Computed values

Q: What does r²SCAN+rVV10 give for HgCd₂F₆ (#151)?
A: The G is 30 GPa and the Young's modulus is 83 GPa.

Q: What does r²SCAN+rVV10 give for Sr₃AlN₃ (#176)?
A: The G is 40 GPa and the Young's modulus is 100 GPa.

Q: What does r²SCAN+rVV10 give for Ba₂BiInS₅ (#62)?
A: The G is 19 GPa and the Young's modulus is 48 GPa.

Q: What does r²SCAN+rVV10 give for CdAl (#164)?
A: The G is 25 GPa and the Young's modulus is 67 GPa.

Task: estimate the r²SCAN+rVV10 result for LiMgMnIn12Ga2As16 (Fmm2).
Answer: G 25 GPa and Young's modulus 66 GPa

Q: What does DFT (r2SCAN) give for Mn3Pd5CuPb (P4/mmm)?
A: The G is 57 GPa and the Young's modulus is 149 GPa.

Task: estimate the DFT (r2SCAN) result for KTi₂Ta₄Bi₂ (#139).
Answer: G 36 GPa and Young's modulus 93 GPa

Q: What does DFT (r2SCAN) give for CsAlSi (#129)?
A: The G is 15 GPa and the Young's modulus is 34 GPa.

Q: What does DFT (r2SCAN) give for Mg₃TiNi₂ (#227)?
A: The G is 53 GPa and the Young's modulus is 132 GPa.

Task: estimate the DFT (r2SCAN) result for MoNi6Si (Fm-3m).
Answer: G 99 GPa and Young's modulus 261 GPa

Task: estimate the DFT (r2SCAN) result for BaMg₂Pt₃ (#191).
Answer: G 47 GPa and Young's modulus 121 GPa

Task: estimate the DFT (r2SCAN) result for NaLa₃GeSe₃ (#214).
Answer: G 31 GPa and Young's modulus 77 GPa

Q: What does DFT (r2SCAN) give for ordered Hf₀.₅Ti₁.₅N (#38)?
A: The G is 113 GPa and the Young's modulus is 287 GPa.

Task: estimate the DFT (r2SCAN) result for Zr3In (Cmcm).
Answer: G 34 GPa and Young's modulus 92 GPa

Q: What does DFT (r2SCAN) give for Ca2RuO4 (Pbca)?
A: The G is 51 GPa and the Young's modulus is 135 GPa.

Task: estimate the DFT (r2SCAN) result for Ta₄Sb (#129).
Answer: G 41 GPa and Young's modulus 104 GPa